| crystal | system | theory | remark | result |
|---|---|---|---|---|
| molybdenum disilicide | step running along the [001] direction on the (110) facet, C11b structure, unreconstructed, one layer high | LDA on rescaled PBEsol geometries | the same calculation in r2SCAN+rVV10 missed its lab check; not converged with the slab's thickness or the k-mesh | step energy anisotropy β(this step)/β(step ∥ [1-10]) 4.54 |
| cobalt disilicide | loosely packed step along the [11-2] direction on the (111) facet, structure fluorite, unreconstructed, step height 1 layer | r²SCAN+rVV10 on rescaled PBEsol geometries | this method missed its lab check | E_step/E_step(B) (energies per length, close-packed B step with a triangular microfacet) 1.17; isolated-step energy per unit length (extrapolated from terrace widths of 5.6 to 13.1 Å) 205.5 meV/Å |